| crystal | symmetry | system | method | remark | result |
|---|---|---|---|---|---|
| C1 Mo1 W1(0 1 0) surface | Pna21, orthorhombic | 12.2-Å-thick slab | PBE | - | γ_surf 3.07 J/m² |
| ordered IrAl0.75Ga0.25 | Im-3m, cubic | - | PBEsol | doubtful | density of electronic states g(E) within roughly 0.4 eV on either side of the Fermi level 0.287 states/eV per atom |
| ordered Zn0.25Cd0.75O | Pm-3m, cubic | - | PBEsol | doubtful: it includes the strain energy of another functional's geometry | mixing energy relative to CdO and ZnO in the Fm-3m structure 70.73 meV per atom |
| PbSi2Ge3 | Cm | Al substituting for Si (site 2 of 4), 12.5% Al | PBE | - | density of electronic states g(E) within roughly 0.4 eV on either side of the Fermi level 0.147 states/eV per atom |